DFT results

We ran revPBE+D3(BJ) on GaPSe$_4$ (space group I$\bar{4}$) (remark: doubtful: it relaxed to a cell whose proportions differ from the given one's by over 8%) and found that its electron effective mass m* is 0.61 m₀.

When BaCaZr$_2$O$_6$ (space group P4/mmm) (on the lattice of SrCaZr2O6) is calculated with GGA-PBE, the electron effective mass m* is 0.49 m₀.

When 2H-molybdenum ditelluride is calculated with DFT-LDA, the electron effective mass m* is 0.45 m₀.

We ran r2SCAN meta-GGA on Pb4Sb2S5Te2 (space group R-3m) and found that its electron effective mass m* is 0.13 m₀.

We ran GLLB-SC on CdZnSSe (space group P3m1) (+3% biaxial strain in the (11-20) plane, other dimensions held) and found that its electron effective mass m* is 0.13 m₀.

We ran GGA-PBEsol on ordered CdTe$_{0.5}$Se$_{0.5}$ (space group P$\bar{4}$m2) (-2.4% biaxial strain in the (110) plane) and found that its electron effective mass m* is 0.05 m₀.

We ran GGA-PBE on ordered Hf$_{0.75}$Zr$_{0.25}$O$_2$ (space group Pm$\bar{3}$m) and found that its electron effective mass m* is 0.88 m₀.

We ran GLLB-SC on a sheet of HfZrSeS$_3$O$_2$ (-2% biaxial strain in its plane) and found that its electron effective mass m* is 0.86 m₀.